Compound & Symmetry & System & Method & Remark & Result & experiment \\
\hline
trigonal PdPtTe$_2$Se$_2$ & P3m1 & (2+2) SL & PBEsol & - & mass density 9.138 g cm⁻³; ⟨d$_{NN}$⟩ 2.598 Å; lattice parameter a 3.909 Å; unit-cell edge length c 19.62 Å; mean interatomic distance between palladium and its 6 nearest neighbouring atoms 2.611 Å; mean interatomic distance between platinum and its 6 nearest neighbouring atoms 2.611 Å & - \\
indium monosulfide & - & ultrathin sheet, bilayer, one layer rotated by 180°, S directly above S & revPBE & - & conduction band minimum below the vacuum level 4.52 eV & - \\
tetragonal ordered PbTe$_{0.25}$S$_{0.25}$Se$_{0.5}$ & P4mm & (1+1) SL & revPBE & - & average electron effective mass 0.73 mₑ & - \\
ordered In$_{0.5}$Ga$_{0.5}$S & - & ultrathin sheet & rVV10 & doubtful: it includes the strain energy of another functional's geometry & E$_{form}$ -0.58 eV/atom & - \\
rhombohedral Sn$_2$ZrRuO$_6$ & R3m & - & MACE-MPA-0 (machine-learned potential) & - & elastic tensor component C$_{11}$ 171.3 GPa; elastic tensor component C$_{12}$ 107.9 GPa; elastic tensor component C$_{13}$ 80.23 GPa; elastic tensor component C$_{33}$ 163.3 GPa; elastic tensor component C$_{44}$ -195.1 GPa; maximum phonon frequency at Γ (simulation cell) 726.5 cm^-1 & - \\
GdN & Fm-3m & - & WC & - & net magnetization 3.50 μB/atom & saturation moment per atom 3.3 μB (0 K) \\
antimony(III) selenide & - & ultrathin sheet, bilayer, parallel stacking, Se over Sb & PBE+D3(BJ) & - & binding energy per unit area between the two layers 0.350 J/m² & - \\
monoclinic ordered PbS$_{0.5}$Se$_{0.25}$Te$_{0.25}$ & Pm & - & LDA & doubtful: the cells may differ in a second way, such as a distortion that only some of them made, so their differences needn't come from the stated change & calculated electronic band gap 0.38 eV & - \\